Simulation summary

Task: estimate the r2SCAN result for a pair made of a monovacancy and antimony at a substitutional site in Ge-I (at the experimental lattice parameters, charge state -3) (remark: such values missed their lab check; one k-point can split like atoms by about 0.3 eV).
Answer: initial-state ΔE_B(Ge 2p) w.r.t. perfect crystal (avg. of 2 atoms at r = 2.5 Å from defect center, lower-valued of 2 site types at this r) -1.10 eV, Ge 2p BE(defective) − BE(pristine), initial state only, single atom, higher-valued of 2 kinds of site at 2.5 Å from the defect centre -0.98 eV, Ge 2p binding-energy shift from the defect-free crystal in the initial-state approximation (average of 3 atoms 3.3 Å from the defect center) -0.51 eV, Ge 2p binding-energy shift from the defect-free crystal in the initial-state approximation (average of 6 atoms 4.0 Å from the defect center) -0.71 eV and Ge 2p binding-energy shift from the defect-free crystal in the initial-state approximation (average of 3 atoms 4.7 Å from the defect center) -0.72 eV

Q: What does RPBE ΔSCF on r²SCAN+rVV10 geometries give for a C atom (bonded to H, 2 C and Co; one of 5 alike) of intact adsorbed CoCp(CO)2 on pristine W(110) (coverage = 0.88/nm2) (remark: not checked against measurements; at best metastable, as a reacted form is lower)?
A: The core-level C 1s binding-energy shift (relative to C bonded to H, 2 C and Co in gaseous CoCp(CO)2, after adding the adsorbate-free surface's work function) is -1.59 eV.

Q: What does PBEsol on HSE06 geometries give for Zn on Al's site next to a vacancy of Al in wurtzite AlN [P63mc] (charge 0, spin 1, about Cs symmetry, nucleus: Al with 4 N at 1.84 to 1.89 Å, 1.89 Å from the atom with the most spin, mean of 2 alike) (remark: the ground state is unsure; may be spin-contaminated; the isotropic part lacks core polarization)?
A: The isotropic ²⁷Al HFCC is -12.2 MHz and the axial part b of the aluminum-27 hyperfine interaction (A∥ = A_iso + 2b) is 0.53 MHz.

Task: estimate the r²SCAN+rVV10 result for one O atom on free-standing monolayer h-BN with a 21.8° tilt grain boundary of pentagons and heptagons containing B–B bonds (deposited from above, landing site, relaxed defect's faces inequivalent (one called upper)).
Answer: highest harmonic wavenumber of the guest with the sheet frozen 871 cm^-1, harmonic frequency of the adsorbate's 2nd highest mode (frozen substrate) 739 cm^-1 and harmonic wavenumber ν̃ of the 3rd highest guest mode (rigid sheet) 419 cm^-1

Task: estimate the r²SCAN+rVV10 result for the etch step *AsH2 + *AsH → *As + AsH3(g) (AsH3 forming from AsH2 and a neighbouring AsH; once the site has reacted with 3 HCl) on bare (110) facet of InAs (1.57 nm² surface cell) (remark: the reference surface relaxed to a lower form; the saddle covers only a later part of the step).
Answer: Bader charge of the reacting H atom in the activated complex 0.04 e

Q: What does rev-vdW-DF2 give for the band of the symmetric C-H stretch of CH3 bonded to C (one mode per cell) at the reacting site after the step O-H* + O-Si(nPr)Cl2* → (O)2Si(nPr)Cl* + HCl (earlier: Si(nPr)Cl3 binds at O-H and loses Cl as HCl) on amorphous SiO₂ with 4.1 OH/nm² (cell area 1.5 nm²) (remark: not checked against measurements; one small patch, and a learned potential made the glass; the product may have lower forms)?
A: The IR intensity per cell from the dynamic dipole normal to the surface is 8.9 km/mol.

Task: estimate the optB88-vdW//rev-vdW-DF2 result for AlI/D0_23-ZrAl₃(110) (Al-terminated) (remark: the same calculation in rev-vdW-DF2 missed its lab check).
Answer: ΔE_ads (negative for stable adsorption) -1.94 eV and formation energy relative to Al(s), HI(g) and H₂(g) -1.62 eV

Q: What does HSE06 give for Au on C's site in C [Fd-3m] (charge +2, spin 1/2, about C3v symmetry, nucleus: C with 3 C at 1.48 to 1.51 Å and 1 Au at 1.90 Å, 3.16 Å from the atom with the most spin, mean of 3 alike)?
A: The A(¹³C) principal value (smallest in magnitude) is -1.66 MHz, the principal ¹³C hyperfine coupling constant of intermediate magnitude is -2.01 MHz, the largest-magnitude principal value of the ¹³C hyperfine tensor is 13.8 MHz and the core polarisation term of the ¹³C isotropic HFCC is -5.51 MHz.

Task: estimate the HSE06 on r²SCAN geometries result for an O vacancy holding one H (charge 0; as H on metal; the missing O was bonded to 3 In and 1 Ga; nearest metals Ga at 1.8 Å, In at 2.3 Å, In at 2.5 Å, In at 2.8 Å and In at 3.5 Å) in amorphous In-Ga-Zn-O (In:Ga:Zn = 10:1:1) (remark: not checked against measurements; a learned potential made the glass; it may ionize in a larger cell; this form is never the stable one in HSE06).
Answer: root-mean-square width of the entire electron spin resonance spectrum arising from indium, gallium and hydrogen hyperfine interactions 716.5 mT, standard deviation of the full EPR spectrum due to In, Ga and H hyperfine splittings excluding the largest-contributing nucleus 19.7 mT and spin participation ratio (as a fraction of a cell of about 180 atoms) 0.020

Q: What does HSE06 on r²SCAN geometries give for an In atom (neighbours O at 2.10, 2.13, 2.16, 2.16, 2.22 and 2.54 Å; nearest metal In at 3.13 Å; 2.95 Å from the defect) at interstitial H (charge +1; as a hydroxyl; nearest metals In at 2.6 Å, Zn at 2.6 Å, In at 2.7 Å, In at 2.7 Å and In at 3.0 Å) in amorphous InZnO_x (In/Zn = 2/1) (remark: such values missed their lab check, which had only other elements; a learned potential made the glass; includes a lasting rearrangement of the glass)?
A: The ¹¹⁵In NQCC (C_Q) is 267 MHz and the quadrupolar asymmetry is 0.08.

Q: What does r²SCAN with HSE06 band edges give for Au on Nb's site in B-Nb2O5 [C2/c] (remark: spin-orbit coupling matters here, and is left out; less sure for a partly filled d or f shell; the host's gap is unsure)?
A: The (4+/3+) defect level above the top of the valence band is 0.58 eV, the (4+/3+) defect level below the bottom of the conduction band is 3.48 eV, the (3+/0) defect level above the top of the valence band is 1.19 eV, the (3+/0) defect level below the bottom of the conduction band is 2.87 eV, the (0/2-) defect level above the top of the valence band is 2.25 eV and the (0/2-) defect level below the bottom of the conduction band is 1.82 eV.

Q: What does LAK on r²SCAN geometries give for an O atom (bonded to 1 In, 1 Ga and 1 Zn; 2.68 Å from the defect) at interstitial H (charge +1; as a hydroxyl; nearest metals Ga at 2.2 Å, Zn at 2.4 Å, Zn at 2.4 Å, Zn at 2.5 Å and In at 2.7 Å) in amorphous InGaZnO4 (cooled at 3 K/ps) (remark: such values missed their lab check; a learned potential made the glass)?
A: The nuclear quadrupole coupling constant C_Q of ¹⁷O is 4.30 MHz.

Q: What does HSE06 on r²SCAN geometries give for an O atom (bonded to 3 In; 3.40 Å from the defect) at interstitial H (charge -1; as a hydroxyl; nearest metals In at 2.6 Å, In at 2.7 Å, In at 2.7 Å, In at 2.8 Å and In at 2.9 Å) in In₂O₃ in the amorphous phase (remark: such values missed their lab check; a learned potential made the glass; it may ionize in a larger cell; metals trap two of the electrons, and in HSE06 such forms are almost never as stable as charge +1; includes a lasting rearrangement of the glass)?
A: The nuclear quadrupole coupling constant C_Q of ¹⁷O is 4.56 MHz.

Task: estimate the PBEsol on HSE06 geometries result for a copper interstitial in diamond cubic Si [Fd3̄m, cubic] (charge 0, spin 1/2, about Td symmetry, nucleus: Si with 4 Si at 2.36 Å, 7.09 Å from the atom with the most spin, mean of 12 alike) (remark: probably depends on the cell's size).
Answer: net spin within the atom's Voronoi cell 0.004 electrons

Q: What does harmonic transition-state theory on optB88-vdW//rev-vdW-DF2 give for the surface reaction cyclo[C(CH₂O)CHCHCHCH](ads) → cyclo[C(CH₂)CHCHCHCH](ads) + O(ads) on Rh(100) (remark: the same calculation in rev-vdW-DF2 missed its lab check on barriers)?
A: The log₁₀ of the forward rate constant k_f (s⁻¹) at 200 °C is 4.3, the log₁₀ of the forward rate constant k_f (s⁻¹) at 300 °C is 6.0, the log₁₀ of the forward rate constant k_f (s⁻¹) at 400 °C is 7.1 and the base-10 logarithm of the per-site reverse rate constant in s⁻¹ at 300 °C and unit coverages is 1.9.

Q: What does ωB97M-V//ωB97X-D3(BJ) give for a gas-phase ligand-exchange intermediate (reactants Hf(CH₃O)₄ + SiH₂Cl₂, products Hf(CH₃O)₃Cl + SiH₂ClOCH₃) (in the singlet state, with the new bonds and those yet to be cleaved) (remark: not checked against measurements)?
A: The H_rel (298 K, separated reactants as zero) is -38.0 kJ mol⁻¹.

Task: estimate the LAK on r²SCAN geometries result for CdS:I (wurtzite, P6₃mc) with I replacing 2.78% of the S atoms (5.5×10²⁰ cm⁻³) (neutral dopant repeated periodically, cell clamped at the dopant-free r2SCAN+rVV10 lattice, SO coupling ignored) (remark: the same calculation in HSE06 missed its lab check).
Answer: shift of the absorption onset to higher energy on filling the rigid bands of the undoped host with as many electrons 1.026 eV, electron optical mass (pristine host, rigid-band model, same carrier concentration) 0.382 m_e and ħω_p (unscreened, undoped host in the RBA, equal electron density) 1.41 eV

Q: What does HISS give for an Al vacancy near the interface of pseudomorphic Al0.5Ga0.5N on GaN(0001) (1.6 Å into the Al0.5Ga0.5N from interface 1, the Ga face, (0001), of GaN against Al0.5Ga0.5N, at a site bonded to 4 N, Fermi level at the VBM of GaN, against fcc Al) (remark: one site in one model; the defect moves or rebonds away from this site; includes a wider rearrangement of the stack; a hybrid's energy for a metal is a doubtful reference; not checked against measurements)?
A: The E_form(q = +2) is 7.95 eV.

Q: What does RPBE//rev-vdW-DF2 give for the reaction Mo((CH3)3CN)2Cl2(g) + 2 Al(CH3)3(g) → Mo(s) + 2 Al(CH3)2Cl(g) + 2 CH3C(CH2)CH3(g) + 1/2 HCN(g) + 3/4 H2(g) + 3/4 N2(g) + 3/2 CH4(g) (remark: this method missed its lab check, putting depositions too far uphill)?
A: The reaction energy without zero-point or thermal corrections is -0.39 eV, the reaction free energy ΔG(T = 200 °C, p_i = 1 bar for each gas) is -3.80 eV, the reaction free energy ΔG(T = 300 °C, p_i = 1 bar for each gas) is -4.43 eV and the reaction free energy ΔG(T = 400 °C, p_i = 1 bar for each gas) is -5.06 eV.

Task: estimate the HSE06-D3(BJ)//r²SCAN+rVV10 result for the etch reaction ZnF2(s) + 2 H2O(g) → Zn(OH)2(g) + 2 HF(g) of solid ZnF₂ [P42/mnm] (remark: only r2SCAN+rVV10 has a lab check's verdict).
Answer: ΔE_rxn per atom removed (overall reaction) 3.18 eV

Task: estimate the ωB97X-D3(BJ) result for gaseous IrH(EtCp)Br.
Answer: permanent electric dipole moment (μ) 5.93 D

Task: estimate the DD-r²SCAN result for a pair made of substitutional tellurium on the arsenic site and substitutional magnesium on the gallium site in zinc blende GaAs [F4̄3m, cubic] (lowest-energy structure taken separately for each charge).
Answer: P_min (q = 0), lowest principal value of the elastic dipole tensor P_ij (P > 0 for expansion) 7.4 eV, median of the three elastic dipole tensor eigenvalues for the defect with charge 0 (positive when the crystal tends to expand) 9.5 eV and P_1 in the 0 charge state (elastic dipole principal values ordered P_1 ≥ P_2 ≥ P_3, positive for dilatation of the crystal) 9.5 eV

Q: What does r2SCAN give for an interstitial Mn atom in amorphous hydrogenated silicon nitride, a-SiN:H, containing 20 at.% H (charge state +2, E_F at midgap, averaged over the lowest-energy site of each cell) (remark: not checked against measurements; the glass is a bond-switching model; the guest binds to a flaw of the glass in some cells)?
A: The E_sol (ref. bulk Mn) is 1.74 eV and the formation energy with μ_Mn set to the energy of an isolated Mn atom is -1.48 eV.

Task: estimate the r2SCAN result for a Zn atom (bonded to 4 O; 2.99 Å from the defect) at an O vacancy holding two H (charge 0; as two H on metals; the missing O was bonded to 4 Zn; nearest metals Zn at 1.8 Å, Zn at 2.1 Å, Zn at 2.4 Å, Zn at 2.8 Å and Ga at 3.4 Å) in amorphous In-Ga-Zn-O (In:Ga:Zn = 1:3:6) (remark: not checked against measurements; a learned potential made the glass; with the core hole its sign may differ).
Answer: initial-state ΔBE(Zn 1s) vs. the Zn mean in the defect-free film -0.15 eV and initial-state Zn 1s core-level binding energy shift relative to the same atom in the defect-free structure 0.27 eV

Q: What does optB88-vdW//rev-vdW-DF2 give for SiH3OC(CH3)(CHC(CH3)(O)) adsorbed on Ni/Si-terminated NiSi(010) (axes b < a < c) (remark: the same calculation in rev-vdW-DF2 missed its lab check; a lower, chelated state may have been missed)?
A: The ΔE_ads (negative for stable adsorption) is -2.91 eV and the formation energy relative to CH₄(g), H₂O(g), SiH₄(g) and H₂(g) is 2.08 eV.

Task: estimate the r2SCAN result for interstitial N in TiB2 [P6/mmm] (most stable site, N next to 2 B, host B displaced off the lattice sites).
Answer: energy quantum of the softest of the three localised nitrogen vibrations with the host held fixed 35 meV, intermediate ħω of the three localized N modes in a rigid host lattice 48 meV and highest vibrational mode energy ħω of N (host atoms fixed) 172 meV

Task: estimate the HSE06 result for a pair made of an oxygen monovacancy and substitutional barium on the hafnium site in monoclinic HfO₂ (O site with 3 Hf ligands, mean bond length 2.08 Å, net spin moment 0 μB when the charge is -2 and 1 μB when it is -3) (remark: from an extrapolated curve; such barriers missed their lab check, and real ones can be far lower).
Answer: Marcus activation energy for electron capture by the defect in charge state -2 0.15 eV

Task: estimate the r2SCAN result for a pair made of substitutional scandium on the silicon site and substitutional boron on the silicon site in 4H-SiC (lowest-energy structure taken separately for each charge) (remark: the pair may not be bound; not checked against measurements).
Answer: lowest principal elastic dipole moment at charge -2 and E_F = E_v (positive sign: defect expands the lattice) 4.6 eV, middle eigenvalue of the elastic dipole tensor, charge state -2, E_F at the valence band maximum (positive for lattice expansion) 4.9 eV and P_max(q = -2, E_F = E_VBM), largest eigenvalue of the elastic dipole tensor (positive = expansion) 6.2 eV

Task: estimate the RPBE on r²SCAN+rVV10 geometries result for a shorted capacitor of wurtzite Al0.67Sc0.33N (0001) between Ti-ended TiN(111) electrodes (8 cation planes thick, ordered alloy with zigzag chains of the rarer cation, rock-salt TiN strained to fit the film, single domain, with Mg in place of all the outermost cations at its top interface, at the bottom electrode) (remark: the same calculation in r2SCAN+rVV10 missed its lab check; the electrode is strained by up to 5.6%; an interface reacted; includes any change in the interface's bonding).
Answer: Δφ_Bn on switching P from pointing toward the electrode to pointing away from it -1.11 eV

Task: estimate the r²SCAN+rVV10 result for the etch step (*N)(*O)2SiF + HF(g) + HF(g) → (*N)(*O)SiF2 + *OH + HF(g) (HF breaking the Si-O back bond, with a second HF as the proton's relay) on a-Si₂N₂O (1.7 NH₂ nm⁻², 3.4 OH nm⁻², 3.4 NH nm⁻²) (Si with F at 1.59 Å, O at 1.62 and 1.62 Å and N at 1.70 Å in the initial state, 1.62 Å bond ruptured, 1.18 nm² per cell) (remark: its edge-sharing tetrahedra may be unusually reactive; one patch of a glass that a learned potential made; one site of one small amorphous model; the surface is metastable, as it has a lower form).
Answer: ZPE(separated products) − ZPE(separated reactants) 0.10 eV

Q: What does RPBE on rescaled r²SCAN geometries give for a freestanding 0.7-nm-thick (0001)-oriented thin film of Ti [P6₃/mmc, hexagonal] (3-layer slab at 300 K, current in the [112̄0] direction) (remark: not checked against measurements; functionals differ widely on its moments)?
A: The G_ball/W (ΔE_F = -0.2 eV) is 6.40 G₀/nm, the G_ball/W (ΔE_F = -0.1 eV) is 7.75 G₀/nm, the G_ball/W (ΔE_F = +0.1 eV) is 10.6 G₀/nm and the G_ball/W (ΔE_F = +0.2 eV) is 11.2 G₀/nm.

Task: estimate the HSE06 ΔSCF result for an O atom (bonded to 2 Si at 1.61 to 1.62 Å with an angle of 116°; 4.1 Å from the defect's centre; 1.4 Å into the amorphous SiO2 from the interface) at Si on C's site (charge 0; 2.0 Å into the 4H-SiC from the interface) in a stack of SiO₂ on (112̄0) 4H-SiC (remark: atoms' shifts narrowly missed their lab check; one small model of the interface).
Answer: O 1s core-electron binding energy shift (ΔCEBE), zeroed at the interior average of the amorphous SiO₂ film without the defect -0.83 eV